DFT results

crystal, symmetry, system, theory, result
C8H4Cl2N2, C2/c, at 1 GPa, r²SCAN+D3(BJ), electron effective mass 3.21 electron masses
Ag2MgZrSeS3, #6, -, PET-MAD-S 1.6 (machine-learned potential), formation energy -1.1 eV per atom